First-principles data

We ran r²SCAN on MnRuIrGe (F-43m) and found that its mean atoms-in-molecules (AIM) charge on Mn is 0.90 e, its mean atoms-in-molecules (AIM) charge on Ru is -0.38 e, its mean atoms-in-molecules (AIM) charge on Ir is -0.99 e and its mean atoms-in-molecules (AIM) charge on Ge is 0.46 e.
When YbSc3(BO3)4 (P-1) is calculated with r²SCAN, the n(Yb 5d) per atom summed over filled states is 1.1, the occupied Yb 5d band center relative to the valence band maximum is -3.57 eV, the n(Yb 4f) per atom summed over filled states is 13, the occupied Yb 4f band center relative to the valence band maximum is -1.28 eV, the n(Sc 3d) per atom summed over filled states is 1.1 and the occupied Sc 3d band center relative to the valence band maximum is -3.27 eV.
We ran r²SCAN on tetragonal Fe4Ni15Rh (P4/mmm, #123) and found that its ρλ along the worst axis is 12.8 ×10⁻¹⁶ Ω m² and its transport spin polarization Pt is 69 %.
When tetragonal ScCrTaO6 (P4_2nm, #102) is calculated with r2SCAN+U, the depth of the other spin channel's band edge below the valence band maximum is 0.19 eV and the conduction band edge splitting ΔEc between spin channels is 1.76 eV.
We ran r2SCAN+rVV10 shifted to the HSE06 gap on monoclinic Tb3NTe3 (P2_1/c, #14) (remark: 4f levels left out) and found that its calculated E_onset − Eg is 0.36 eV, its photon energy at which the direct absorption coefficient reaches 10 μm⁻¹ is 2.42 eV, its direct contribution to the absorption coefficient at 589 nm is 2.2 per μm and its photovoltaic efficiency limit of a 0.5 μm film from direct optical transitions is 18.3 %.
We ran r²SCAN on tetragonal MgV2Rh3 (P4/mmm, #123) and found that its mean combined spin moment of each V atom and the polarization it induces is 1.05 Bohr magnetons.
We ran r²SCAN on YPdSn2 (P4/nmm) and found that its volume-normalised absorption cross-section of a small spherical particle in water over 400–700 nm is 25 μm²/μm³ and its volume-normalised absorption cross-section of a small spherical particle in water over 700–1350 nm is 2.9 μm²/μm³.
We ran r2SCAN+U on trigonal Cu2FeCrO4 (P-3m1, #164) and found that its mean atomic volume is 11.2 A^3/atom.
When monoclinic ZnGeO3 (zinc metagermanate) (C2/c, #15) is calculated with r2SCAN+SOC, the spin-orbit-induced spin splitting in the valence band is 0.00 meV, the VB spin-splitting coefficient α is 0.00 eV Å, the CB spin splitting is 0.00 meV and the conduction-band spin-splitting coefficient α is 0.00 eV Å.
We ran r²SCAN on orthorhombic CsAuGa2 (Cmcm, #63) and found that its ΔEf is -0.27 eV/atom.
We ran r2SCAN+U on monoclinic Li3Mg2WO6 (C2/m, #12) and found that its mean atomic volume is 9.3 A^3/atom.
When tetragonal Sr2Pd4CuSi3 (P-4m2, #115) is calculated with r²SCAN, the reflectivity at 450 nm is 44 %, the reflectivity at 550 nm is 57 %, the reflectivity at 633 nm is 64 % and the reflectivity at 650 nm is 65 %.